rhombohedral LiBi2NbO6 (R3), R3 configuration, 50% heteroatomic pairs
functional: HSE12s
onset of strong absorption (10 per μm): 4.086 eV
reflectance at 589 nm: 19.39 %
refractive index at 589 nm: 2.574
extinction coefficient at 589 nm: 0.000
refractive index at 193 nm: 2.514
extinction coefficient at 193 nm: 1.882

trigonal Hg2Cd6S7Se (P3m1)
functional: hybrid DFT (HSE06)
onset of strong absorption (10 per μm): 3.102 eV
reflectance at 589 nm: 19.65 %
refractive index at 589 nm: 2.544
extinction coefficient at 589 nm: 0.321
refractive index at 193 nm: 2.302
extinction coefficient at 193 nm: 1.193

monoclinic CuF3 (C2/m)
functional: r2SCAN+D3(BJ)
onset of strong absorption (10 per μm): 2.163 eV
reflectance at 589 nm: 20.58 %
refractive index at 589 nm: 2.591
extinction coefficient at 589 nm: 0.392
refractive index at 193 nm: 0.579
extinction coefficient at 193 nm: 0.197

1T-SnSe2 (P-3m1)
functional: hybrid DFT (HSE06)
onset of strong absorption (10 per μm): 2.136 eV
reflectance at 589 nm: 38.10 %
refractive index at 589 nm: 4.186
extinction coefficient at 589 nm: 0.398
refractive index at 193 nm: 2.044
extinction coefficient at 193 nm: 3.058
expt.: refractive index = 2.88 (along c)

CuAlS2 (R3m)
functional: DFT (r2SCAN)
onset of strong absorption (10 per μm): 3.046 eV
reflectance at 589 nm: 25.14 %
refractive index at 589 nm: 3.011
extinction coefficient at 589 nm: 0.016
refractive index at 193 nm: 2.700
extinction coefficient at 193 nm: 1.659
expt.: CuAlS2 (chalcopyrite, I-42d): refractive index = 2.4

trigonal BaZn2As2 (P-3m1), +1% biaxial strain parallel to (0001)
functional: DFT (PBEsol)
onset of strong absorption (10 per μm): 1.326 eV
reflectance at 589 nm: 41.39 %
refractive index at 589 nm: 3.803
extinction coefficient at 589 nm: 1.699
refractive index at 193 nm: 0.969
extinction coefficient at 193 nm: 2.200

CdSnO3 (R-3c), +1% biaxial strain in the (0001) plane
functional: DFT (r2SCAN)
onset of strong absorption (10 per μm): 3.259 eV
reflectance at 589 nm: 15.41 %
refractive index at 589 nm: 2.287
extinction coefficient at 589 nm: 0.097
refractive index at 193 nm: 2.257
extinction coefficient at 193 nm: 0.787

rhombohedral K3Ag3SbAs (R3m), pressurized to 3 GPa
functional: DFT (PBEsol)
onset of strong absorption (10 per μm): 1.536 eV
reflectance at 589 nm: 48.18 %
refractive index at 589 nm: 4.242
extinction coefficient at 589 nm: 2.295
refractive index at 193 nm: 1.222
extinction coefficient at 193 nm: 1.219

rhombohedral CuNbO3 (R-3)
functional: CAM-B3LYP
onset of strong absorption (10 per μm): 5.207 eV
reflectance at 589 nm: 18.22 %
refractive index at 589 nm: 2.490
extinction coefficient at 589 nm: 0.000
refractive index at 193 nm: 2.280
extinction coefficient at 193 nm: 2.517

trigonal InGeP (P3m1), at the lattice parameters of AlGeP
functional: OFR2
onset of strong absorption (10 per μm): 2.147 eV
reflectance at 589 nm: 38.16 %
refractive index at 589 nm: 4.191
extinction coefficient at 589 nm: 0.400
refractive index at 193 nm: 1.292
extinction coefficient at 193 nm: 2.829

CN6O (Pnma)
functional: r2SCANh
onset of strong absorption (10 per μm): 4.774 eV
reflectance at 589 nm: 9.662 %
refractive index at 589 nm: 1.902
extinction coefficient at 589 nm: 0.000
refractive index at 193 nm: 1.378
extinction coefficient at 193 nm: 0.132

ScNaS2O8 (C2/m)
functional: DFT (r2SCAN)
onset of strong absorption (10 per μm): 5.313 eV
reflectance at 589 nm: 6.335 %
refractive index at 589 nm: 1.673
extinction coefficient at 589 nm: 0.000
refractive index at 193 nm: 1.590
extinction coefficient at 193 nm: 0.040
expt.: ScNaS2O8 (β): refractive index = 1.569 (single crystal, at 589 nm, greatest principal value)